transition-state theory on PBEsol with r2SCAN+rVV10's prefactor predicts that a lone Nb adatom on a coherently strained 2 ML Nb overlayer on W(110) (remark: not checked against measurements; functionals disagree on its spin; the added element's arrangement is assumed; only a scale, as the barrier is under 3 kT) has a k$_{hop}$ per path along the easiest direction (T = 400 °C) of 1.1e+11 s⁻¹.